{"formula": "magnesium nickel aluminum oxide Mg2Ni2Al2O9", "sg": "P-3c1", "xc": "G0W0 from r²SCAN", "computed G0W0+SOC direct band gap [eV]": 2.66, "computed direct QP gap minus fundamental QP gap (G_0W_0, SOC included) [eV]": 0.04}
{"formula": "Br2 Cl1 I3 Nb1 Tl1", "sg": "P1", "xc": "G0W0 from r²SCAN (with r²SCAN's spin-orbit coupling added)", "computed G0W0+SOC direct band gap [eV]": 1.68, "computed direct QP gap minus fundamental QP gap (G_0W_0, SOC included) [eV]": 0.00}